Calculated properties

SrCuN (P42/mmc) by r²SCAN => ρ_calc 5.253 g cm⁻³, avg. NN distance r_NN 2.128 angstrom, a 3.743 angstrom, unit cell dimension c 7.454 angstrom, average nearest-neighbor distance at the 4-coordinate Sr site 2.641 angstrom